First-principles data

formula & system & method & remark & result \\
\hline
C at the (310)[001] Σ5 STGB of bcc Mo & interstitial, 1.27 solute atoms per nm² & LAK + Landauer transport & the same calculation in r2SCAN missed its lab check on pure metals' clean boundaries; may not be converged & ΔγGB (specific resistance change from the clean GB) 0.095 fΩ m²; resistance-area product 0.798 fΩ m²; average electron reflection coefficient 48.5 %; Landauer conductance per unit area 0.6084 ×10¹⁵ S/m² \\
Si at a (10-13)[1-210] STGB in hcp Ru & substituting for Ru, 2.25 solute atoms per nm² & LAK + Landauer transport & the same calculation in r2SCAN missed its lab check on pure metals' clean boundaries; may not be converged & ΔγGB (specific resistance change from the clean GB) 0.152 fΩ m²; resistance-area product 0.470 fΩ m²; average electron reflection coefficient 45.3 %; Landauer conductance per unit area 0.9639 ×10¹⁵ S/m² \\
Co at the Σ11 (113)[1-10] symmetric tilt grain boundary in fcc Rh & substituting for Rh, 1.19 solute atoms per nm² & r²SCAN + Landauer transport & this method missed its lab check on pure metals' clean boundaries; what a magnetic solute adds depends strongly on the functional; may not be converged & ΔγGB (specific resistance change from the clean GB) 0.031 fΩ m²; resistance-area product 0.225 fΩ m²; average electron reflection coefficient 34.7 %; Landauer conductance per unit area 1.542 ×10¹⁵ S/m² \\
Mo substituting for Ni at the Σ3 (112)[1-10] symmetric tilt grain boundary in CsCl-type NiAl & 1.24 solute atoms per nm² & LAK + Landauer transport & the same calculation in r2SCAN missed its lab check on pure metals' clean boundaries; may not be converged & ΔγGB (specific resistance change from the clean GB) 0.331 fΩ m²; resistance-area product 0.637 fΩ m²; average electron reflection coefficient 40.0 %; Landauer conductance per unit area 0.6270 ×10¹⁵ S/m² \\
carbon-containing Σ75 asymmetric boundary (3 -4 0)/(2 -11 10) (52.2° misorientation) in RuAl (CsCl type) & lowest arrangement found, 3.0 solute atoms per nm² & LAK + Landauer transport & the same calculation in r2SCAN missed its lab check on pure metals' clean boundaries; the solute changed the boundary's structure & ΔγGB (specific resistance change from the clean GB) 0.63 fΩ m²; resistance-area product 2.05 fΩ m²; mean electron reflection probability for incidence from the (3 -4 0) grain 73.4 %; mean electron reflection probability for incidence from the (2 -11 10) grain 73.6 %; Landauer conductance per unit area 0.3592 ×10¹⁵ S/m² \\
P at the Σ11 (113)[1-10] symmetric tilt grain boundary in fcc Cu & substituting for Cu, 4.72 solute atoms per nm² & r²SCAN + Landauer transport & this method missed its lab check on pure metals' clean boundaries; may not be converged & ΔγGB (specific resistance change from the clean GB) 0.394 fΩ m²; resistance-area product 0.459 fΩ m²; average electron reflection coefficient 34.2 %; Landauer conductance per unit area 0.7457 ×10¹⁵ S/m² \\
Ag at the Σ11 (113)[1-10] symmetric tilt grain boundary in fcc Ir & substituting for Ir, 8.16 solute atoms per nm² & PBEsol+SOC + Landauer transport & the same calculation in r2SCAN missed its lab check on pure metals' clean boundaries; may not be converged & ΔγGB (specific resistance change from the clean GB) 0.48 fΩ m²; resistance-area product 0.808 fΩ m²; average electron reflection coefficient 61.0 %; Landauer conductance per unit area 0.7548 ×10¹⁵ S/m² \\